DFT results

crystal  space group  functional  result
SrYGa3O7  Cmm2  r²SCAN  electron density of states mass 0.40 m_e; effective density of conduction states at 300 K 6.3e+18 per cm³; distance to the next conduction band 1.74 eV; hole mass 4.3 m_e; hole density of states mass 6.4 m_e; effective density of valence states at 300 K 4.1e+20 per cm³
ScMgBi2  R3m  r2SCAN+rVV10  states at Fermi level with spin-orbit coupling 0.44 per eV per atom